Computed values

We ran HSE06 on SrLaAgIn (space group F-43m) (remark: doubtful: it includes the strain energy of another functional's geometry) and found that its enthalpy of formation is -0.39 eV atom⁻¹.
We ran PBEsol on magnesium germanium arsenide (space group I-42d) and found that its enthalpy of formation is -0.23 eV atom⁻¹.
When ZnCd4S2Te3 (space group R3m) is calculated with PBEsol, the enthalpy of formation is -0.46 eV atom⁻¹.
When Ba2InPO6 (space group Fm-3m) is calculated with r2SCAN, the enthalpy of formation is -2.43 eV atom⁻¹.